| Crystal | Case | Method | R_C–H (reacting bond in reactant 1) [Å] | Mayer bond order in reactant 1 of the C–H bond involved in the reaction | Hirshfeld partial charge on the Ni atom of the first reactant [e] | net atomic charge on the first reactant's reaction-site C from Hirshfeld population analysis [e] |
|---|---|---|---|---|---|---|
| gas-phase abstraction from Ni(dmap)2 by atomic H to form Ni(CH3N(CH3)CHCH(CH3)O)(dmap) and H2 | dmap: 1-dimethylamino-2-propoxide | ωB97X-D3(BJ) | 1.10 | 0.90 | 0.17 | -0.03 |